Task: estimate the GGA-PBEsol result for Ag₆ZnSn [Pmm2, orthorhombic] (+2.4% biaxial strain parallel to (100), zero out-of-plane strain) (remark: doubtful).
Answer: strain energy per atom 12.94 meV/atom

Task: estimate the MACE-MPA-0 (machine-learned potential) result for Rh₂Co₄CuAl₇ [Amm2, orthorhombic] (+3.6% shear deformation between [100] and [010]).
Answer: strain energy per atom 6.109 meV/atom and shearing stress (τ) 4.393 GPa

Task: estimate the GGA-PBE result for ordered AlAs₀.₅Sb₀.₅ [R3m, rhombohedral] (+2.4% biaxial strain parallel to (101̄0), zero out-of-plane strain).
Answer: strain energy per atom 12.66 meV/atom and mean in-plane stress σ∥ (positive = tensile) 3.000 GPa

Task: estimate the PET-OMat-S (machine-learned potential) result for Zr₄Nb₂C₃N₃ [P3̄m1, trigonal] (+2.4% strain applied along the [112̄0] axis).
Answer: strain energy per atom 7.620 meV/atom and tension-positive uniaxial stress 8.309 GPa

Q: What does GGA-PBEsol give for Li₈ZrO₆ [R3̄, rhombohedral] (+3.6% shear deformation between [112̄0] and [11̄00])?
A: The strain energy per atom is 2.266 meV/atom and the shearing stress (τ) is 2.279 GPa.

Task: estimate the PBE+D3(BJ) result for WMoSe3Te [P3m1] (-1.5% uniaxial strain along [1-100]).
Answer: strain energy per atom 2.659 meV/atom and tension-positive uniaxial stress -2.683 GPa

Task: estimate the GGA-PBEsol result for ordered Cs₀.₅Rb₀.₅Ga₃ [Cm, monoclinic] (+3.6% shear deformation between [010] and [100]).
Answer: strain energy per atom 2.636 meV/atom and shearing stress (τ) 0.931 GPa

Task: estimate the r²SCAN result for monoclinic barium bismuth oxide [C2/m, monoclinic] (+1% strain applied along the [010] axis).
Answer: strain energy per atom 0.747 meV/atom and tension-positive uniaxial stress 1.456 GPa

Task: estimate the MACE-MPA-0 (machine-learned potential) result for SrPbZrTiO₆ [P4mm, tetragonal] (-3% strain applied along the [001] axis).
Answer: strain energy per atom 3.639 meV/atom and tension-positive uniaxial stress -3.189 GPa

Task: estimate the GGA-PBE result for CuGaAsCl [Cc] (+0.75% uniaxial strain along [010]).
Answer: strain energy per atom 0.234 meV/atom and tension-positive uniaxial stress 0.440 GPa

Q: What does PBE+D3 give for In₂GaAs₃ [Imm2, orthorhombic] ((001)-plane biaxial strain: +2%)?
A: The strain energy per atom is 4.975 meV/atom and the mean in-plane stress σ∥ (positive = tensile) is 1.447 GPa.

Q: What does PBEsol+D3(BJ) give for a nanosheet of germanium(II) sulfide (biaxially strained in plane by +0.5%) (remark: doubtful: it relaxed to a cell whose proportions differ from the given one's by over 8%)?
A: The strain energy per atom is 0.464 meV/atom and the average in-plane stress (tensile positive) is 0.436 N/m.